Computed values

At the PET-OMAD-S (machine-learned potential) level, the (11-20) surface of Sn<sub>2</sub>GeSeTe<sub>2</sub> (No. 156) (6.4 Å thick) shows a surface energy of 0.47 J/m². According to HSE06, the (100) surface of PbGeSSe (No. 31) (4.1 Å thick) has a computed smallest direct gap of 1.932 eV. According to PBEsol, the (010) surface of ordered Hf<sub>0.5</sub>Ti<sub>0.5</sub>Ge (No. 38) (7.7 Å thick) has a computed band gap of 0.00 eV. According to PBEsol, Ta<sub>Ge</sub><sup>0</sup> in LiGeTaO<sub>5</sub> (No. 15) (32-site supercell, all Δμ = 0 relative to the elemental phases) (remark: doubtful) has a defect formation energy of -1.32 eV. According to PBEsol, the (100) surface of ThBi2 (P4/nmm) (6.8 Å film) has a density of states within about 0.2 eV of the Fermi level of 0.890 states/eV per atom. According to PBE+D3(BJ), Bi<sub>Sn</sub> (next to 1 S and 5 Se) in Sn<sub>2</sub>TiSSe<sub>5</sub> (No. 8) (1-in-6 replacement) has a lattice constant a of 13.44 Å, a lattice constant b of 3.695 Å, a lattice constant c of 8.858 Å, a mean distance from the doped site to its 6 nearest neighbours of 2.828 Å and a change in volume per atom of 1.374 %. According to PBE, WTaTi<sub>2</sub>Si<sub>4</sub> (No. 25) has a density of states within about 0.4 eV of the Fermi level of 0.483 states/eV per atom. At the PBEsol level, the (11-20) surface of Zn<sub>3</sub>SeTe<sub>2</sub> (No. 156) (6.3 Å thick) shows a mean distance to the nearest neighbour of 2.494 Å, a distance between the film's outermost nuclei of 4.694 Å and a shortest distance between two atoms of 2.382 Å.